orthorhombic Pb2Hf2CGe3 (space group Pmm2, no. 25) by MS2 (remark: doubtful: it includes the strain energy of another functional's geometry) -> formation energy 0.50 eV per atom
tetragonal HgMn4SeTe4 (space group I-4, no. 82) by DFT (PBEsol) (remark: not the ground state) -> formation energy 0.03 eV per atom
orthorhombic Ag4CaP2 (space group Cmmm, no. 65), at p = 2.5 GPa by SOGGA -> volume 17.0 Å³ per atom
cubic IrZrP (space group F-43m, no. 216) by DFT (PBEsol) (remark: doubtful) -> static dielectric constant 22.8
orthorhombic FeTi3 (space group Immm, no. 71) by DFT (r2SCAN) -> lowest optical phonon at the zone centre (negative if imaginary) 142.6 cm⁻¹
tetragonal W3Mo3Nb2Ta4 (space group I4/mmm, no. 139) by DFT (PBEsol) -> longitudinal speed of sound in a polycrystal 4.962 km/s, transverse speed of sound in a polycrystal 2.394 km/s, elastic Debye temperature 315.3 K
Al4P3As (space group Amm2), -4.5% biaxial strain in the (010) plane by hybrid DFT (HSE06) -> calculated band gap 1.25 eV
tetragonal ordered AlAs0.4Sb0.6 (space group I-4m2, no. 119), -2% (001) biaxial strain by DFT (PBEsol) -> energy relative to the unstrained cell 6.258 meV/atom, mean in-plane stress, positive in tension -1.900 GPa
tetragonal Sn2BeMgAs4 (space group I-4, no. 82) by hybrid DFT (HSE06) -> formation energy -0.31 eV per atom
monoclinic VAgF6 (space group C2/m, no. 12), +2% uniaxial deformation along [010], cell otherwise fixed by hybrid DFT (HSE06) -> calculated band gap 2.14 eV
La4PAsSb2 (space group P2/m) by hybrid DFT (HSE06) -> volume 31.6 Å³ per atom
CaCdNH (space group P63mc) by DFT (PBEsol) -> bulk modulus 65 GPa